Simulation summary

r²SCAN predicts that Ca₂Ni₅Si₄ in Fmmm has an interband ε2 (3 eV) of 9.1 and an interband ε2 (5 eV) of 7.7.

r²SCAN predicts that TiTaFe₄ in F-43m has an interband ε2 (3 eV) of 18 and an interband ε2 (5 eV) of 10.

r²SCAN gives Y₂AuZn₃Ga₄ in P-4m2 an interband ε2 (0.5 eV) of 46, an interband ε2 (0.75 eV) of 43, an interband ε2 (1 eV) of 34, an interband ε2 (1.25 eV) of 24, an interband ε2 (1.5 eV) of 29 and an interband ε2 (2 eV) of 22.

r²SCAN predicts that Y₃GaC in Pm-3m has an interband ε2 (3 eV) of 16 and an interband ε2 (5 eV) of 7.3.